GGA-PBEsol run on cubic PdAsN in P2_13, no. 198 finished: energy of mixing from PdN2 and PdAs2 in the Pa-3 structure = 143.8 meV/atom